{"compound": "Ba₆Tc₂ON₆", "space_group": "#148", "method": "r2SCAN", "occupation n_5p per Ba atom": 5.9, "Ba 5p-band center vs. EF (occupied states) [eV]": -13.91, "occupation n_4d per Tc atom": 5.0, "Tc 4d-band center vs. EF (occupied states) [eV]": -4.56, "occupation n_2p per O atom": 5.3, "O 2p-band center vs. EF (occupied states) [eV]": -3.80}